{"formula": "HfO₂(001) (monoclinic, hydroxylated, bridging OH at 7.6 nm⁻²)", "case": "C atom (bonded to O and 2 C; one of 2 alike) of intact adsorbed acetylacetone (enol), 0.95 nm⁻² coverage", "xc": "r2SCAN+rVV10", "remark": "at best metastable, as a reacted form is lower", "carbon–oxygen bond length [Å]": 1.27, "min. C-C bond distance [Å]": 1.42, "maximum bond distance r_max(C–C) [Å]": 1.50, "height above the topmost non-hydrogen atom of the adsorbate-free surface [Å]": 2.1}
{"formula": "0.25 ML O(fcc)/Ir(111)-(2×2)", "case": "C atom (in C3CoNO4; bonded to O and Co) of reacted Co(CO)3(NO) (split into C2CoNO3 (on Ir) and CO (on Ir and O)), 0.98 nm⁻² coverage", "xc": "r2SCAN+rVV10", "remark": "other products may be lower", "carbon–oxygen bond length [Å]": 1.13, "carbon–cobalt bond length [Å]": 1.77, "height above the topmost non-hydrogen atom of the adsorbate-free surface [Å]": 3.0}
{"formula": "Si(100)-(2×1), with one H on each dimer atom", "case": "C atom (in C5H7CuO2; bonded to O and 2 C; one of 2 alike) of the adsorbed product of the step Si-H* + Cu(acac)2 → Si-Cu(acac)* + Hacac, coverage 0.85 per nm²", "xc": "r2SCAN+rVV10", "remark": "the product may have lower forms", "carbon–oxygen bond length [Å]": 1.27, "min. C-C bond distance [Å]": 1.40, "maximum bond distance r_max(C–C) [Å]": 1.50, "height above the topmost non-hydrogen atom of the adsorbate-free surface [Å]": 3.1}
{"formula": "clean Ti(0001) surface", "case": "C atom (in C6H5CoO; bonded to O and Co, and to 3 Ti of the surface) of the adsorbed product of the step CoCp(CO)2 → Co(C5H5)(CO)* + CO*, 0.84 nm⁻² coverage", "xc": "r2SCAN+rVV10", "remark": "the product may have lower forms", "carbon–oxygen bond length [Å]": 1.40, "carbon–cobalt bond length [Å]": 1.88, "shortest C–Ti bond length to the surface [Å]": 2.05, "d_max(C–Ti) to the surface [Å]": 2.14, "height above the topmost non-hydrogen atom of the adsorbate-free surface [Å]": 1.2}